First-principles data

1. bixbyite In<sub>2</sub>O<sub>3</sub> (Ia-3), Y substitutional on In (site 2 of 2), sublattice concentration 1/16: DFT (PBEsol) substitution energy -4.70 eV
2. orthorhombic W<sub>3</sub>MoS<sub>6</sub>Se<sub>2</sub> (Imm2), Cl substitutional on Se, sublattice concentration 1/4: DFT-LDA (remark: doubtful: it includes the strain energy of another functional's geometry) substitution energy 0.50 eV
3. hexagonal Yb<sub>7</sub>Au<sub>3</sub> (P6<sub>3</sub>mc), La substitutional on Yb (site 1 of 3), sublattice concentration 1/28: BEEF-vdW (remark: doubtful: it includes the strain energy of another functional's geometry) substitution energy 0.52 eV
4. tetragonal TaIr<sub>2</sub>Cu (P4/mmm), Hf substitutional on Ta, sublattice concentration 1/8: AM05 (remark: doubtful: it includes the strain energy of another functional's geometry) substitution energy -1.15 eV